Calculated properties

Crystal, Symmetry, System, Functional, Result
Sr2PtH4, "I4/mmm, #139", "substitutional Ag on the Pt site, 1-in-5 replacement", r²SCAN, lattice constant a 3.840 Å; lattice constant c 14.19 Å; mean distance from the doped site to its 2 nearest neighbours 1.674 Å; change in volume per atom 1.809 %
Mg2RuH4, "Cmcm, #63", "substitutional Os on the Ru site, 1-in-8 replacement", r²SCAN, lattice constant a 6.982 Å; lattice constant b 8.363 Å; lattice constant c 4.793 Å; mean distance from the doped site to its 4 nearest neighbours 1.681 Å; change in volume per atom 0.220 %
VRh, P4/mmm, "Cd substituting for Rh, 1 in 16", r²SCAN, lattice constant a 2.720 Å; lattice constant c 3.668 Å; mean distance from the doped site to its 12 nearest neighbours 2.762 Å; change in volume per atom 1.262 %
CaZn, R-3m, "Al substituting for Zn, 1 in 14", r²SCAN, lattice constant a 4.382 Å; lattice constant c 20.97 Å; mean distance from the doped site to its 3 nearest neighbours 2.537 Å; change in volume per atom 0.387 %
Sr3CaHf4O12, Pm, "Zr substituting for Hf (site 1 of 2), 1 in 8", HSE, lattice constant a 5.717 Å; lattice constant b 8.126 Å; lattice constant c 5.789 Å; mean distance from the doped site to its 6 nearest neighbours 2.093 Å; change in volume per atom 0.125 %
Pb3Sn2S4Se, "C2, #5", "substitutional Cu on the Pb site (site 3 of 3), 1-in-15 replacement", r²SCAN, lattice constant a 7.280 Å; lattice constant b 21.28 Å; lattice constant c 4.225 Å; mean distance from the doped site to its 6 nearest neighbours 2.938 Å; change in volume per atom 1.316 %
MgLa2HfO6, "R-3, #148", -, HSE, lattice constant a 5.728 Å; lattice constant c 13.78 Å; density 7.338 g/cm³; mean distance to the nearest neighbour 2.128 Å; shortest distance between two atoms 2.068 Å
MgLaPt4Al2, "R-3m, #166", -, r²SCAN, lattice constant a 4.290 Å; lattice constant c 26.91 Å; density 11.58 g/cm³; mean distance to the nearest neighbour 2.659 Å; shortest distance between two atoms 2.570 Å
KICl2, "R-3m, #166", -, r²SCAN, lattice constant a 4.983 Å; lattice constant c 23.33 Å
Ta2WMoS8, P3m1, "Se substituting for S (site 6 of 8), 1 in 32", r2SCAN+D3(BJ), lattice constant a 3.250 Å; lattice constant c 24.61 Å; mean distance from the doped site to its 3 nearest neighbours 2.539 Å; change in volume per atom 0.381 %
PdCuBr6, "C2/m, #12", -, r2SCAN+D3(BJ), lattice constant a 6.591 Å; lattice constant b 10.78 Å; lattice constant c 6.349 Å; density 4.886 g/cm³; mean distance to the nearest neighbour 2.461 Å; β of the conventional cell 102.0 °
NbMo3SSe7, "P3m1, #156", -, r2SCAN+rVV10, lattice constant a 3.327 Å; lattice constant c 25.92 Å